First-principles data

When a neutral Cu antisite on the Au site in hexagonal intermetallic AuCuSn2 (P-6m2, no. 187) (supercell size: 32 atoms, reference: pure elements) is calculated with DFT-PBE (remark: doubtful: it includes the strain energy of another functional's geometry), the formation energy is 0.1 eV.
We ran PBE+D3(BJ) on a neutral S vacancy (site 1 of 4) in orthorhombic tantalum molybdenum sulfide (TaMo3S8) (Pmm2, no. 25) (supercell size: 24 atoms, reference: pure elements) and found that its formation energy is 3.5 eV.
When a neutral Sc vacancy (site 3 of 3) in rhombohedral yttrium scandium nitride (Y2Sc5N7) (R-3m, no. 166) (supercell size: 42 atoms, reference: pure elements) is calculated with PET-OMat-S (machine-learned potential), the formation energy is 9.0 eV.
When a neutral Ti vacancy in B2 TiRu (supercell size: 32 atoms, chemical potential limit: Ti-rich) is calculated with optB86b-vdW (remark: doubtful: it includes the strain energy of another functional's geometry), the formation energy is 4.0 eV.
When a neutral Ta vacancy in TaWMo (I4mm) (27-atom cell, from the pure elements) is calculated with DFT-r2SCAN, the formation energy is 5.2 eV.
When a neutral C vacancy (site 7 of 8) in triclinic TiSiC2 (P1, no. 1) (supercell size: 48 atoms, reference: pure elements) is calculated with DFT-r2SCAN, the formation energy is 1.6 eV.
When a neutral Li interstitial in ferroelectric LiTaO3 (R3c) (40-atom cell, from the pure elements) is calculated with DFT (LDA) (remark: doubtful: it includes the strain energy of another functional's geometry), the formation energy is -0.7 eV.
We ran DFT-PBEsol on a neutral Pd vacancy in PtPdTe4 (P21/c) (24-atom cell, from the pure elements) and found that its formation energy is 0.9 eV.
We ran SevenNet-l3i5 (machine-learned potential) on a neutral O self-interstitial in triclinic InGa3GeO8 (P1, no. 1) (supercell size: 26 atoms, reference: pure elements) and found that its formation energy is 1.4 eV.
When a neutral S vacancy in In2Ga2SSe3 (P3m1) (32-atom cell, from the pure elements) is calculated with PBE+D3(BJ), the formation energy is 3.4 eV.
When a neutral Sb-on-Bi antisite in monoclinic BiSbO4 (C2/c) (36-atom cell, from the pure elements) is calculated with PBE+D3(BJ) (remark: doubtful: it includes the strain energy of another functional's geometry), the formation energy is 0.2 eV.
When a neutral Al antisite on the As site (next to 1 Al and 3 Ga) in monoclinic gallium aluminum arsenide (Ga2AlAs3) (P21, no. 4) (supercell size: 24 atoms, reference: pure elements) is calculated with SevenNet-l3i5 (machine-learned potential), the formation energy is 2.1 eV.
We ran DFT (LDA) on a neutral O vacancy (site 3 of 3) in B-ditantalum pentoxide (supercell size: 28 atoms, chemical potential limit: Ta-rich) (remark: doubtful: it includes the strain energy of another functional's geometry) and found that its formation energy is 2.6 eV.
When a neutral Hf antisite on the Ta site in rhombohedral HfTaCN (R3m, no. 160) (supercell size: 28 atoms, reference: pure elements) is calculated with DFT-r2SCAN (remark: doubtful: it includes the strain energy of another functional's geometry), the formation energy is -1.3 eV.
When a neutral Y vacancy in monoclinic Y2GeSiO7 (Cm, no. 8) (supercell size: 33 atoms, reference: pure elements) is calculated with DFT-PBE, the formation energy is 14.3 eV.
When a neutral interstitial Cu atom in cubic SnOS (P213, no. 198) (supercell size: 24 atoms, reference: pure elements) is calculated with DFT-PBEsol, the formation energy is 1.2 eV.
We ran DFT (LDA) on a neutral W vacancy (site 2 of 3) in orthorhombic tungsten molybdenum sulfide (W3MoS8) (Pmm2, no. 25) (supercell size: 24 atoms, reference: pure elements) (remark: doubtful: it includes the strain energy of another functional's geometry) and found that its formation energy is 6.7 eV.
When a neutral N vacancy in wurtzite aluminium nitride (P63mc, no. 186) (supercell size: 48 atoms, chemical potential limit: N-rich) is calculated with DFT-PBE (remark: doubtful: it includes the strain energy of another functional's geometry), the formation energy is 6.3 eV.
We ran DFT-PBE on a neutral interstitial N atom in cubic intermetallic SrCa3Pb12 (Im-3m, no. 229) (supercell size: 32 atoms, reference: pure elements) (remark: doubtful) and found that its formation energy is 3.3 eV.
When a neutral Sn antisite on the Si site (site 2 of 2) in monoclinic SnGe3Si2N8 (Pm, no. 6) (supercell size: 42 atoms, reference: pure elements) is calculated with DFT (LDA) (remark: doubtful: it includes the strain energy of another functional's geometry), the formation energy is 3.8 eV.
We ran PET-OMat-S (machine-learned potential) on a neutral N vacancy (site 5 of 5) in triclinic HfZr6C2N5 (P1, no. 1) (supercell size: 28 atoms, reference: pure elements) and found that its formation energy is 3.4 eV.
We ran DFT-r2SCAN on a neutral Te vacancy (site 4 of 7) in monoclinic WMo3STe7 (Pm, no. 6) (supercell size: 48 atoms, reference: pure elements) (remark: doubtful: it includes the strain energy of another functional's geometry) and found that its formation energy is 2.3 eV.
We ran PET-OMat-S (machine-learned potential) on a neutral O vacancy in a sheet of HfO2 (36-atom cell, Hf-rich) and found that its formation energy is 1.4 eV.
When a neutral K vacancy in hexagonal KCaCO3F (P-6m2, no. 187) (supercell size: 28 atoms, reference: pure elements) is calculated with DFT-PBE, the formation energy is 4.3 eV.
When a neutral Mo antisite on the Nb site in hexagonal niobium molybdenum nitride (NbMoN2) (P-6m2, no. 187) (supercell size: 48 atoms, reference: pure elements) is calculated with DFT-r2SCAN, the formation energy is 1.8 eV.
We ran SevenNet-l3i5 (machine-learned potential) on a neutral Ta vacancy in trigonal TaWS2Se2 (P3m1, no. 156) (supercell size: 24 atoms, reference: pure elements) (remark: doubtful: it includes the strain energy of another functional's geometry) and found that its formation energy is 4.3 eV.
When a neutral Te vacancy (site 1 of 4) in a sheet of MoTe4Br (supercell size: 36 atoms, reference: pure elements) is calculated with DFT-PBE (remark: doubtful: it includes the strain energy of another functional's geometry), the formation energy is 1.7 eV.
When a neutral Ga vacancy in a sheet of InGaSSe (36-atom cell, from the pure elements) is calculated with DFT-PBEsol, the formation energy is 2.4 eV.
We ran SevenNet-l3i5 (machine-learned potential) on a neutral Ce antisite on the Ba site in cubic NaBaCeAsO6 (F-43m, no. 216) (supercell size: 40 atoms, reference: pure elements) and found that its formation energy is -0.9 eV.
We ran MACE-MPA-0 (machine-learned potential) on a neutral Al vacancy in tetragonal zinc aluminum indium selenide (ZnAlInSe4) (I-4, no. 82) (supercell size: 35 atoms, reference: pure elements) and found that its formation energy is 4.6 eV.
When a neutral Be vacancy in rhombohedral intermetallic Be2Ir4GaAl (R-3m, no. 166) (supercell size: 32 atoms, reference: pure elements) is calculated with PET-MAD-S 1.6 (machine-learned potential), the formation energy is 2.4 eV.
When a neutral In self-interstitial in monoclinic indium aluminum gallium nitride (In2AlGaN4) (Pm, no. 6) (supercell size: 32 atoms, reference: pure elements) is calculated with MACE-MPA-0 (machine-learned potential), the formation energy is 5.9 eV.